Calculated properties

formula, space group, system, experimental value, theory, remark, result
tetragonal HfSc2Ru3, "P4/mmm, No. 123", -, -, MACE-MPA-0 (machine-learned potential), -, stiffness matrix element C44 48.56 GPa; Poisson's ratio (Voigt–Reuss–Hill average) 0.295; longitudinal sound velocity vl (polycrystalline) 5.166 km s⁻¹; polycrystalline transverse sound velocity 2.783 km s⁻¹; Debye characteristic temperature from elastic data 361.3 K
ε-tantalum mononitride, "P-62m, No. 189", -, TaN (phase not stated): formation enthalpy = -58.2 kcal/mol (298 K), SG4, -, ΔHf -1.29 eV per atom
GaN (gallium(III) nitride), -, +2% isotropic strain within the (10-10) plane, -, Tersoff (force field), -, lowest zone-center optical phonon frequency (negative if imaginary) 154.6 cm⁻¹
rhombohedral ordered Hg0.2Cd0.8S0.2Te0.8, "R3m, No. 160", -, -, r2SCAN, -, atomic volume 33.2 Å³ per atom
rhombohedral Sc2ZnHfO6, "R3, No. 146", -, -, r2SCAN+D3(BJ), -, harmonic mean of the directional hole effective masses 2.119 m₀
B2 CoFe, -, -2.4% isotropic strain within the (110) plane, -, MEAM (force field), -, E_strain 19.74 meV per atom; avg. in-plane stress (+ = tension) -11.90 GPa
M'-LuTaO4, P2/c, "+2.4% biaxial strain in the (100) plane, other dimensions held", -, HSE06+BSE, doubtful, binding energy Eb of the lowest-energy direct exciton 1.058 eV; E_opt (first bright exciton) 5.040 eV; refractive index at 589 nm including excitonic effects 2.183
hexagonal TaCu, "P-6m2, No. 187", in the unit cell of TaAl, -, LDA, -, calculated band-gap energy 0.00 eV
Au2AgZn, P4/mmm, -, -, r2SCAN, without LO-TO splitting, highest Γ-point phonon frequency 169 cm⁻¹
InBSb2, P-4m2, "+1.6% uniaxial strain along [001], other dimensions held", -, HISS+SOC, -, DOS near EF (about ±0.2 eV) 0.027 states/eV per atom
rhombohedral CaYSeS, "R3m, No. 160", shear strain of +3.6% between the [0001] and [1-100] directions, -, r2SCAN+rVV10, -, DOS near EF (about ±0.2 eV) 0.344 states/eV per atom; average band velocity magnitude at EF 6.349 10⁵ m/s; E_strain 6.201 meV per atom; τ_shear 2.422 GPa
MoCo2B2, I4/mmm, -, -, PBEsol, -, bulk resistivity at room temperature 17.9 μΩ·cm
hexagonal CaAuSi, "P-6m2, No. 187", -, -, rev-vdW-DF2, -, DOS near EF (about ±0.2 eV) 0.420 states/eV per atom; average band velocity magnitude at EF 6.382 10⁵ m/s
orthorhombic ordered HgS0.25Se0.5Te0.25, "Cmmm, No. 65", -, -, SevenNet-l3i5 (machine-learned potential), -, polycrystalline shear modulus in the Voigt-Reuss-Hill approximation 14.09 GPa; Young's modulus E in the Hill approximation 39.08 GPa; Poisson's ratio (Voigt–Reuss–Hill average) 0.387; longitudinal sound velocity vl (polycrystalline) 2.855 km s⁻¹; polycrystalline transverse sound velocity 1.228 km s⁻¹; Debye characteristic temperature from elastic data 141.5 K
tetragonal ordered SrS0.2Se0.8, "I4/mmm, No. 139", at 2 gigapascals, -, r2SCAN, -, atomic volume 29.0 Å³ per atom
hexagonal HfTiSi, "P-62m, No. 189", -, -, r2SCAN, -, density 8.232 g/cm^3; average nearest-neighbor distance 2.646 Å; lattice parameter a 6.978 Å; c-axis lattice parameter 3.651 Å; average distance from the Hf site to its 11 nearest neighbors 2.942 Å
tetragonal MgRhCu2, "I4/mmm, No. 139", -, -, r2SCAN, -, DOS near EF (about ±0.2 eV) 0.530 states/eV per atom; average band velocity magnitude at EF 4.467 10⁵ m/s; direction-averaged ωp 5.017 eV; intraband plasma frequency ωp (E ∥ ab) 4.834 eV; c-axis Drude plasma frequency 5.364 eV; ρ0λ averaged over transport directions 10.42 10⁻¹⁶ Ω m²
rhombohedral NaInSeTe, "R3m, No. 160", -, -, PET-OMat-S (machine-learned potential), -, lowest zone-center optical phonon frequency (negative if imaginary) 34.44 cm⁻¹
tetragonal ordered RbMg0.5Cd0.5As, "P-4m2, No. 115", -, -, HSEsol, -, calculated minimum direct band gap 1.110 eV
orthorhombic Ta7Cr, "Cmmm, No. 65", -, -, SevenNet-l3i5 (machine-learned potential), without LO-TO splitting, highest Γ-point phonon frequency 211 cm⁻¹
tetragonal FeCoNi2, "P4/mmm, No. 123", -, -, HISS, doubtful: it relaxed to a cell whose proportions differ from the given one's by over 8%, DOS near EF (about ±0.2 eV) 0.338 states/eV per atom; spin polarisation of the electronic states near the Fermi level -51.95 %; largest local magnetic moment (spin contribution) 3.444 μB
trigonal Sb2GaN2As, "P3m1, No. 156", -, -, PBEsol, without LO-TO splitting, highest Γ-point phonon frequency 515 cm⁻¹
monoclinic Sr6SSe3Te2, "C2/m, No. 12", -, -, r2SCAN, doubtful, electron band mass 0.38 m₀
trigonal AlSiCN, "P3m1, No. 156", -1.2% isotropic strain within the (0001) plane, -, CHGNet 0.3.0+D3(BJ) (machine-learned potential), -, E_strain 2.543 meV per atom; avg. in-plane stress (+ = tension) -3.556 GPa